Compound & Symmetry & System & Functional & La Bader charge (one atom, 3.1 Å from the defect center) [e] & Mean Bader charge per atom for 2 O atoms lying 3.2 Å from the defect center [e] & Mean Bader charge per atom for 2 O atoms lying 3.3 Å from the defect center [e] & Mean Bader charge per atom for 2 La atoms lying 3.4 Å from the defect center [e] & Mean Bader charge per atom for 2 O atoms lying 3.4 Å from the defect center [e] & O Bader charge (one atom, 4.0 Å from the defect center) [e] \\
\hline
hexagonal La2O3 & P-3m1 & interstitial O, charge 0, on the O site with 6 La at 2.73 Å & r2SCAN & 2.10 & -1.37 & -1.37 & 2.09 & -1.44 & -1.34 \\